When Cd substituting for In (site 1 of 2) in Au13In3 (P-6m2) (1 in 6) is calculated with LDA, the density of states within about 0.4 eV of the Fermi level is 0.283 states/eV per atom.